* Re3Mn3In2C2 (No. 115): DFT (PBE) (remark: not the ground state) near-Fermi-level density of states (DOS, window half-width ≈ 0.2 eV) 0.772 states/eV per atom, spin polarization near E_F -15.65 %, max. atomic spin moment m_s 2.267 Bohr magnetons
* WReSSe3 (No. 156): DFT-LDA near-Fermi-level density of states (DOS, window half-width ≈ 0.2 eV) 0.460 states/eV per atom
* ordered Ba0.5Sr0.5RuO3 (No. 225), (111) biaxial strain, ε = -1.5%: r2SCAN meta-GGA near-Fermi-level density of states (DOS, window half-width ≈ 0.2 eV) 0.264 states/eV per atom, spin polarization near E_F -56.43 %, max. atomic spin moment m_s 1.419 Bohr magnetons
* PbSiGe6 (No. 38), +0.8% strain applied along the [010] axis: GFN1-xTB (tight binding) (remark: doubtful: the k-mesh, or the interpolation on it, may be too coarse) near-Fermi-level density of states (DOS, window half-width ≈ 0.2 eV) 0.061 states/eV per atom